With DFT (r2SCAN), we obtain for GaN (P63mc) with Cl on 1.39% of the N sites (6.1×10²⁰ cm⁻³) (periodic array of neutral dopants, at the undoped r2SCAN lattice) (remark: not checked against measurements) a SOC-induced change in E_F − E_CBM (undoped host, rigid-band approximation, same electron concentration) of 0.000 eV. Calculations on wurtzite CdS (P6₃mc) in which Al replaces 6.25% of the Cd atoms, a dopant density of 1.2×10²¹ cm⁻³ (ordered array of charge-neutral dopants, undoped lattice constants from r2SCAN+rVV10) with DFT (r2SCAN) (remark: not checked against measurements) yield a SOC-induced change in E_F − E_CBM (undoped host, rigid-band approximation, same electron concentration) of -0.002 eV. With DFT (r2SCAN), we obtain for InSb (F-43m) with Si on 1.56% of the In sites (2.3×10²⁰ cm⁻³) (periodic array of neutral dopants, at the undoped r2SCAN+rVV10 lattice) (remark: not checked against measurements) a SOC-induced change in E_F − E_CBM (undoped host, rigid-band approximation, same electron concentration) of -0.123 eV. Calculations on BAs (F-43m) with Zn on 6.25% of the B sites (2.3×10²¹ cm⁻³) (periodic array of neutral dopants, at the undoped r2SCAN lattice) with DFT (r2SCAN) (remark: not checked against measurements) yield a spin-orbit correction to the Fermi level's depth below the valence band maximum of the undoped host with rigid bands at the same hole density of 0.065 eV. Calculations on F-43m GaP containing 7.7×10²⁰ cm⁻³ of Sn_Ga defects (3.12% of Ga sites) (neutral dopants on a regular lattice, r2SCAN cell of the dopant-free crystal) with DFT (r2SCAN) (remark: not checked against measurements) yield a SOC-induced change in E_F − E_CBM (undoped host, rigid-band approximation, same electron concentration) of 0.000 eV.